Task: estimate the DFT-r2SCAN result for Ni10YCa (Pmmm).
Answer: E_form -0.19 eV atom⁻¹

Q: What does DFT-r2SCAN give for Co5W (P-62m)?
A: The E_form is 0.17 eV atom⁻¹.

Q: What does r2SCAN+rVV10 give for AgInTeSe (R3m)?
A: The E_form is -0.31 eV atom⁻¹.

Q: What does r2SCAN+rVV10 give for C20H30N10P2PtS2 (P-1)?
A: The E_form is -0.04 eV atom⁻¹.